Simulation summary

When Ta at the (11-22)[1-100] symmetric tilt grain boundary in hcp Ru (areal solute density 1.06 atoms/nm²) is calculated with r²SCAN (remark: this method missed its lab check), the lowest segregation energy E_seg,min with respect to the most stable solute site in bulk Ru (negative if bound) is -0.34 eV.